DFT results

At the DFT (r2SCAN) level, CuBe2GaS4 (I-42m) (at 300 K) shows a lattice contribution to the thermal conductivity of 20 W/m·K, a k_L (no isotope scattering) of 21 W/m·K, a κ_ph with boundary scattering for 100 nm grains of 8.4 W/m·K, a phonon thermal diffusivity of 9.7 mm²/s, a constant-volume heat capacity of 2.07 MJ/(m³ K) and an anharmonic phonon line width in % of frequency (heat-capacity-weighted average) of 0.78.
At the DFT (r2SCAN) level, double perovskite Ba₂CaTeO₆ (absolute temperature 300 K) shows a lattice contribution to the thermal conductivity of 3.1 W/m·K, a k_L (no isotope scattering) of 3.1 W/m·K, a κ_ph with boundary scattering for 100 nm grains of 2.6 W/m·K, a phonon thermal diffusivity of 1.4 mm²/s, a constant-volume heat capacity of 2.24 MJ/(m³ K) and an anharmonic phonon line width in % of frequency (heat-capacity-weighted average) of 3.2.